DFT results

gas-phase dissociative ionization e⁻ + HfCpBr → HfCp⁺ + Br + 2 e⁻ by B2GP-PLYP-D3(BJ)//ωB97X-D3(BJ) (remark: not checked against measurements; a ground state's spin is unsure) -> thermochemical threshold energy at 0 K 10.82 eV
the gas-phase dissociative ionization e⁻ + WHCl4 → WHCl3⁺ + Cl + 2 e⁻ by PBE0-D3(BJ)//ωB97X-D3(BJ) (remark: not checked against measurements) -> thermochemical threshold energy at 0 K 11.16 eV
gas-phase dissociative electron attachment e⁻ + Zn(allyl)Cl → ZnCl⁻ + allyl by B2GP-PLYP-D3(BJ)//ωB97X-D3(BJ) (remark: not checked against measurements) -> thermochemical threshold energy at 0 K 0.38 eV
gas-phase negative ion formation via e⁻ + SnCl2I → SnClI + Cl⁻ by PBE0-D3(BJ)//ωB97X-D3(BJ) (remark: not checked against measurements) -> thermochemical threshold energy at 0 K -1.46 eV
gas-phase dissociative ionization e⁻ + CF3OCF=CF2 → CF2CFO⁺ + CF3 + 2 e⁻, parent molecule: perfluoro(methyl vinyl ether) by PBE0-D3(BJ)//ωB97X-D3(BJ) -> thermochemical threshold energy at 0 K 11.85 eV
gas-phase dissociative ionization e⁻ + SiH(OMe)3 → SiH(OMe)2⁺ + OCH3 + 2 e⁻ by PBE0-D3(BJ)//ωB97X-D3(BJ) (remark: not checked against measurements) -> thermochemical threshold energy at 0 K 11.35 eV
gas-phase dissociative ionization e⁻ + ZnEtBr → ZnEt + Br⁺ + 2 e⁻ by B2GP-PLYP-D3(BJ)//ωB97X-D3(BJ) (remark: not checked against measurements) -> thermochemical threshold energy at 0 K 15.71 eV
gas-phase ion-pair process e + Al2Cl6 → AlCl3⁺ + AlCl3⁻ + e by r²SCAN-D4//ωB97X-D3(BJ) (remark: not checked against measurements) -> thermochemical threshold energy at 0 K 11.01 eV
the gas-phase dissociative electron attachment e⁻ + AuMe3 → AuMe2 + CH3⁻ by ωB97M-V//ωB97X-D3(BJ) (remark: not checked against measurements) -> thermochemical threshold energy at 0 K 1.70 eV
gas-phase dissociative electron attachment e⁻ + Hthd → (CH3)2CC(OH)CHC(O)C(CH3)3⁻ + CH3, parent molecule: 2,2,6,6-tetramethyl-3,5-heptanedione (enol) by PBE0-D3(BJ)//ωB97X-D3(BJ) (remark: not checked against measurements) -> thermochemical threshold energy at 0 K 1.19 eV
gas-phase dissociative ionization e⁻ + GeMeCl2 → GeCl2⁺ + CH3 + 2 e⁻ by B2GP-PLYP-D3(BJ)//ωB97X-D3(BJ) (remark: not checked against measurements) -> thermochemical threshold energy at 0 K 11.32 eV
the gas-phase ion-pair formation e⁻ + AlEt2Cl → AlEtCl⁻ + C2H5⁺ + e⁻ by B2GP-PLYP-D3(BJ)//ωB97X-D3(BJ) (remark: not checked against measurements) -> thermochemical threshold energy at 0 K 9.81 eV
the gas-phase dissociative electron attachment e⁻ + InO → In⁻ + O by PBE0-D3(BJ)//ωB97X-D3(BJ) (remark: not checked against measurements; an atom's spin-orbit lowering may be too small) -> thermochemical threshold energy at 0 K 2.92 eV
gas-phase dissociative ionization e⁻ + AlH(tBu) → Al(tBu)⁺ + H + 2 e⁻ by PBE0-D3(BJ)//ωB97X-D3(BJ) (remark: not checked against measurements) -> thermochemical threshold energy at 0 K 8.86 eV
gas-phase dissociative electron attachment e⁻ + VO(OiPr)2 → V(OiPr)2⁻ + O by B2GP-PLYP-D3(BJ)//ωB97X-D3(BJ) (remark: not checked against measurements; spin-contaminated) -> thermochemical threshold energy at 0 K 6.24 eV
the gas-phase dissociative ionization e⁻ + La(OMe)2 → La(OMe)⁺ + OCH3 + 2 e⁻ by r²SCAN-D4//ωB97X-D3(BJ) (remark: not checked against measurements) -> thermochemical threshold energy at 0 K 9.74 eV